Calculated properties

1. monoclinic (P21/c) HfO2 with K on 6.25% of the cation sites and compensating vacancies on 4.69% of the O sites, stress-free, one quasi-random Hf30K2O61 cell: r2SCAN+rVV10 average AIM (Bader) charge of K 0.81 e, average AIM (Bader) charge of Hf 2.71 e, average AIM (Bader) charge of O -1.36 e